DFT results

With r²SCAN, we obtain for the strontium iron oxide Sr2Fe2O5 in Ima2 (FM spin arrangement) a net magnetic moment of 1.04 μB per atom.

With PET-MAD-S 1.6 (machine-learned potential), we obtain for VAl5 in R-3c (+1% biaxial strain in the (0001) plane) an energy relative to the unstrained cell of 1.757 meV/atom and a mean in-plane stress, positive in tension of 1.832 GPa.